{"compound": "H₂O on Ru(101̄5) + 1.2 chd/nm² precoverage", "system": "1.69 nm² cell, chd: 1,3-cyclohexadiene", "method": "r2SCAN+rVV10//rev-vdW-DF2", "remark": "the same calculation in rev-vdW-DF2 missed its lab check on clean surfaces; the clean surface's cell may differ in width", "change in adsorption energy from the clean surface (positive if weaker) [eV]": 0.21}
{"compound": "SiH4 adsorbed on Ni/Si-terminated NiSi(111) precovered with 6.9 Cl per nm²", "system": "1.16 nm² cell", "method": "rev-vdW-DF2", "remark": "this method missed its lab check on clean surfaces; it binds differently on the clean surface", "change in adsorption energy from the clean surface (positive if weaker) [eV]": -0.02}
{"compound": "atomic O adsorbed on Ir(111) precovered with 2.5 Me-amd per nm²", "system": "1.61 nm² cell, Me-amd: N,N'-dimethylacetamidinate", "method": "rev-vdW-DF2", "remark": "this method missed its lab check on clean surfaces; the clean surface's cell may differ in width", "change in adsorption energy from the clean surface (positive if weaker) [eV]": -0.04}
{"compound": "N₂H₄ on Cl/Mo(110) at an Cl precoverage of 5.3 atoms/nm²", "system": "slab cell with a surface area of 1.12 nm²", "method": "optB88-vdW//rev-vdW-DF2", "remark": "the same calculation in rev-vdW-DF2 missed its lab check on clean surfaces", "change in adsorption energy from the clean surface (positive if weaker) [eV]": 0.22}
{"compound": "N2O adsorbed on Rh(111) precovered with 2.5 Me-amd per nm²", "system": "1.57 nm² cell, Me-amd: N,N'-dimethylacetamidinate", "method": "rev-vdW-DF2", "remark": "this method missed its lab check on clean surfaces; the clean surface's cell may differ in width", "change in adsorption energy from the clean surface (positive if weaker) [eV]": -0.29}
{"compound": "SiH₂I₂ on Si-terminated C54 TiSi₂(111) with preadsorbed N(CH₃)₂ (3.7 nm⁻²)", "system": "slab cell with a surface area of 1.36 nm²", "method": "r2SCAN+rVV10//rev-vdW-DF2", "remark": "the same calculation in rev-vdW-DF2 missed its lab check on clean surfaces; it may split as it lands; a pose with a barely broken bond is lower; an adsorbed state may be short-lived; it binds differently on the clean surface", "change in adsorption energy from the clean surface (positive if weaker) [eV]": 0.05}